Compound  Case  Theory  Remark  Height z (z = 0 at the top heavy atom of the adsorbate-free surface) [Å]
bare monoclinic ZrO2(-111)  Hf atom (bonded to 3 N and 5 C, and to 2 O of the surface) of intact adsorbed HfCp(NMe2)3, coverage 0.75 per nm²  r2SCAN+rVV10  -  1.7
adsorbate-free Ir (111) facet  Cl atom (in Cl3OW; bonded to W, and to Ir of the surface; Cl-W 2.37 Å, Cl-surface Ir 2.45 Å) of reacted WOCl4 (split into Cl3OW (on Ir) and Cl (on Ir)), 0.98 nm⁻² coverage  r2SCAN+rVV10  other products may be lower  2.5
Mo(110), with half a layer of O in threefold hollows (2×1)  O atom (bonded to C; O-C 1.14 Å; one of 3 alike) of intact adsorbed Mo(CO)6, coverage 0.89 per nm²  r2SCAN+rVV10  at best metastable, as a reacted form is lower  2.8
hydroxylated monoclinic HfO2(-111), with 2.3 terminal OH and 2.3 bridging OH per nm²  Cl atom (in Cl4Mo; bonded to Mo, and to Hf of the surface; Cl-Mo 2.50 Å, Cl-surface Hf 2.68 Å; one of 2 alike) of the adsorbed product of the step O-H* + MoCl5 → O-MoCl4* + HCl, coverage 0.76 per nm²  r2SCAN+rVV10  the product may have lower forms  0.5